Simulation summary

Q: What does TM give for AgCu6(11-20) surface (#148) (10.2 Å film) (remark: doubtful: it includes the strain energy of another functional's geometry)?
A: The γ_surf is 1.99 J/m^2.

Q: What does hybrid DFT (HSE06) give for ordered NaCl0.8Br0.2(110) surface (#12) (11.4 Å film)?
A: The γ_surf is 0.37 J/m^2.

Task: estimate the DFT-PBEsol result for Ge9C(11-20) surface (#160) (5.8 Å film).
Answer: γ_surf 0.72 J/m^2

Q: What does MACE-MPA-0 (machine-learned potential) give for the (001) surface of Sc5Rh6Ga (Immm) (6.7 Å film)?
A: The γ_surf is 1.63 J/m^2.